Within HISS, a Ge DB (three Ge back bonds) with the DB atom replaced by N near the GeO₂/Ge(001) interface (1.4 Å deep in Ge, measured from interface 2) (remark: one site in one model; not checked against measurements) is found to have a passivation reaction energy (negative if exothermic) exchanging atoms with N2 molecules and Ge (Fermi level at mid-gap of Ge) of 2.00 eV.